First-principles data

wurtzite gallium(III) nitride, P_N–Be_Ga center, charge +1, C1 symmetry, local vibrational mode: the 7th highest of 8, in a phonon gap by r²SCAN -> proportion of the vibrational mode's kinetic energy localised on the beryllium of the defect 0.29, kinetic energy distribution (KED) fraction for the more strongly contributing of 2 N atoms located 1.68 Å from the defect Be 0.22, modal KE fraction (N neighbour, 1.73 Å from defect Be) 0.18, fraction of the mode's kinetic energy on an N atom 1.68 Å from the defect's Be (smaller fraction of 2 such atoms) 0.04, kinetic energy distribution (KED) fraction for one phosphorus atom 2.14 Å from the defect's beryllium 0.04, angle between the c axis and the displacement of the defect Be atom 43 °
ZB indium(III) phosphide, P_In–N_P center, charge 0, C3v symmetry, local vibrational mode: the highest of 7 found about its light atoms, 2-fold degenerate by r²SCAN (remark: further local modes may be missing) -> proportion of the vibrational mode's kinetic energy localised on the nitrogen of the defect 0.94
zinc-blende GaAs in F-43m, Si on As's site next to Te on As's site, charge 0, Cs symmetry, local vibrational mode: the 3rd highest of 3, mainly a stretch of Ga-Si by r²SCAN -> proportion of the vibrational mode's kinetic energy localised on the silicon of the defect 0.77, kinetic energy distribution (KED) fraction for one gallium atom 2.37 Å from the defect's silicon 0.15, kinetic energy distribution (KED) fraction for one gallium atom 2.35 Å from the defect's silicon 0.06, angle of the mode eigenvector to a ⟨110⟩ axis at the defect's silicon atom 15 °
wurtzite zinc(II) oxide in P63mc, No. 186, Mg_Zn–Al_Zn center, charge +1, Cs symmetry, local vibrational mode: the 8th highest of 9, in a phonon gap by r²SCAN -> proportion of the vibrational mode's kinetic energy localised on the aluminum of the defect 0.22, kinetic energy distribution (KED) fraction for the most strongly contributing of 4 O atoms located 1.79 Å from the defect Al 0.09, fractional contribution to the mode's kinetic energy from the 2nd largest contributor of 4 oxygen atoms 1.79 Å from the defect's aluminum 0.09, proportion of the vibrational mode's kinetic energy localised on the magnesium of the defect 0.06, kinetic energy distribution (KED) fraction for the 3rd most contributing of 4 O atoms located 1.79 Å from the defect Al 0.06, mode kinetic energy fraction on the 4th largest contributor of the 4 O neighbours 1.79 Å from the defect's Al 0.06